Calculated properties

MgIrGa [I4mm] by r²SCAN -> density of states at the Fermi energy including spin-orbit interaction 0.27 per eV per atom
Tl<sub>4</sub>CrBr<sub>7</sub> [C2/m] by r2SCAN+U+rVV10 -> atomic volume 31.5 Å^3/atom
K<sub>2</sub>AgVCl<sub>6</sub> [C2/m] by r2SCAN+U+rVV10 -> electron DOS mass m<sub>de</sub> 7.3 m_0, N<sub>C</sub> (300 K) 5e+20 cm^-3, splitting between the lowest CB and the next like-spin CB 1.24 eV, effective hole mass 14 m_0, hole DOS mass m<sub>dh</sub> 16 m_0, effective density of states for holes at T = 300 K 1.7e+21 cm^-3
Cs<sub>6</sub>Ti<sub>2</sub>O<sub>7</sub> [P2<sub>1</sub>/c] by r²SCAN -> heat of formation -2.40 eV per atom
Na<sub>2</sub>NdBiS<sub>4</sub> [P2/m] by r²SCAN -> electron effective mass m<sub>e</sub>* along the b direction 0.20 m_0, effective mass m<sub>n</sub>* for electrons 14° away from the a axis 0.74 m_0, conduction-band effective mass at 14° from the normal to the (001) plane 0.98 m_0
Pt12ZnGa3 [P4/mmm] by r²SCAN -> heat of formation -0.43 eV per atom
Rb3CeF7 [Cm] by r²SCAN -> nearest-neighbour Ce–F distance 2.22 angstrom, nearest-neighbour Rb–F distance 2.74 angstrom
MgHPO3·6H2O [R3] by r2SCAN+rVV10 -> elastic constant C<sub>11</sub> 75.3 GPa, elastic constant C<sub>12</sub> 42.5 GPa, elastic constant C<sub>13</sub> 27.2 GPa, elastic constant C<sub>33</sub> 40.3 GPa, elastic constant C<sub>44</sub> 10.8 GPa, elastic constant C<sub>14</sub> -1.3 GPa
C17H18N4S [P-1] by r2SCAN+rVV10 -> average Bader volume per C atom 10.4 Å3, average Bader volume per H atom 6.2 Å3, average Bader volume per N atom 12.3 Å3, average Bader volume per S atom 32.2 Å3
KRaUO<sub>4</sub> [I4mm] by r2SCAN+U shifted to the HSE06 gap -> n(E ⊥ c) at 589 nm 1.90, refractive index along the c axis at 589 nm 1.97
CaVSbO6 [P-31c] by r²SCAN -> average Bader volume per Ca atom 12.4 Å3, average Bader volume per V atom 6.2 Å3, average Bader volume per Sb atom 9.0 Å3, average Bader volume per O atom 14.3 Å3
Sc<sub>5</sub>CuGa<sub>4</sub> [P4/mmm] by r²SCAN -> Sc 3d partial density of states at the Fermi level per eV per Sc atom 0.81, Cu 3d partial density of states at the Fermi level per eV per Cu atom 0.24, Ga 4s partial density of states at the Fermi level per eV per Ga atom 0.023, Ga 4p partial density of states at the Fermi level per eV per Ga atom 0.19
TiNiPtIn [F-43m] by r²SCAN -> real part of the dielectric constant at a wavelength of 633 nm 5.5, ε<sub>2</sub> at 633 nm 23
Sr<sub>2</sub>Pt<sub>3</sub>InGe<sub>4</sub> [P-4m2] by r²SCAN -> electric field gradient V<sub>zz</sub> at Sr 2.27 ×10²¹ V/m², η<sub>Q</sub>(Sr) 0.72, magnitude of the Sr quadrupole coupling constant 16.7 MHz, frequency of the uppermost Sr NQR line 2.67 MHz, electric field gradient V<sub>zz</sub> at In -7.60 ×10²¹ V/m², η<sub>Q</sub>(In) 0.00
GeS [I4/m] by r2SCAN+rVV10 -> m<sub>n</sub>* parallel to the (001) plane 0.75 m_0, electron effective mass along the c axis 0.44 m_0
Ta<sub>5</sub>Mo<sub>4</sub>Pt [P4/mmm] by r²SCAN -> unscreened Drude ħω_p 4.72 eV, minimum Drude plasma frequency over polarization directions 4.14 eV, lowest volume plasmon energy E<sub>p</sub> 23.21 eV, Q<sub>LSP</sub> (−ε′/ε″) at 633 nm 0.12, opaque-surface solar absorptance α<sub>sol</sub> 36 %, visible light transmittance of a 10 nm film 20 %